Crystal; Functional; Remark; Result
Li2PdO2 (011) [Immm] deposited on WSe2 (0001) [P63/mmc]; r²SCAN+rVV10; -; "separation work 0.438 J/m²; shortest distance across the interface 2.65 angstrom; interface dipole Δ -0.301 eV"
Nb (110) [Im-3m] deposited on Ag3PSe4 (010) [Pmn21]; r²SCAN+rVV10; this method failed a lab check: work of separation; separation work 2.95 J/m²
Na (111) [Im-3m] deposited on YCu5 (0001) [P6/mmm]; r²SCAN+rVV10; -; "separation work 1.33 J/m²; shortest distance across the interface 2.72 angstrom; contact potential difference V_CPD -1.98 eV"
Sb2Se3 (100) [Pnma] deposited on PbTiO3 (100) [P4mm]; r²SCAN+rVV10; -; "separation work 0.407 J/m²; shortest distance across the interface 2.67 angstrom; interface dipole Δ -0.404 eV"
V (110) [Im-3m] deposited on Nd2O2Se (01-11) [P-3m1]; r²SCAN+rVV10; this method failed a lab check: work of separation; separation work 1.82 J/m²
Fm-3m Pb(111) on P63/mmc MoS2(0001); r²SCAN+rVV10; this method failed a lab check: work of separation; separation work 0.436 J/m²
Ni3S2 (10-11) [R32] deposited on NiGe (001) [Pnma]; r²SCAN+rVV10; -; "separation work 1.56 J/m²; shortest distance across the interface 2.27 angstrom; contact potential difference V_CPD 0.189 eV"
AlTaO4 (010) [Pbcn] deposited on AlN (10-10) [P63mc]; r²SCAN+rVV10; -; "separation work 2.92 J/m²; shortest distance across the interface 1.82 angstrom; interface dipole Δ -0.944 eV"
P-62m Pd2Si(10-10) on P63/mmc Tm(10-11); r²SCAN+rVV10; -; "separation work 3.81 J/m²; shortest distance across the interface 2.69 angstrom; contact potential difference V_CPD 1.39 eV"
ThN (100) [Fm-3m] deposited on Ag3PO4 (100) [P-43n]; r²SCAN+rVV10; this method failed a lab check: work of separation; separation work 3.56 J/m²
RbNdS2 (10-14) [R-3m] deposited on LiAlGe (110) [F-43m]; r²SCAN+rVV10; -; "separation work 0.757 J/m²; shortest distance across the interface 2.35 angstrom; interface dipole Δ -1.34 eV"
VP (10-10) [P63/mmc] deposited on AlGaAs2 (100) [P-4m2] [zincblende (110)]; r²SCAN+rVV10; this method failed a lab check: work of separation; separation work 1.14 J/m²
Pt (111) [Fm-3m] deposited on Al5C3N (0001) [P63/mmc]; r²SCAN+rVV10; this method failed a lab check: work of separation; separation work 2.19 J/m²
P4/nmm CuMnAs(001) on Fdd2 TiP2S6(100); r²SCAN+rVV10; this method failed a lab check: work of separation; separation work 1.61 J/m²
TlBr (100) [Pm-3m] deposited on La4Ti3O12 (10-14) [R-3]; r²SCAN+rVV10; -; "separation work 0.627 J/m²; shortest distance across the interface 2.55 angstrom; interface dipole Δ -0.0588 eV"
Ta2Si (112) [I4/mcm] deposited on YPd3 (111) [Pm-3m]; r²SCAN+rVV10; -; "separation work 3.59 J/m²; shortest distance across the interface 2.49 angstrom; contact potential difference V_CPD -0.0281 eV"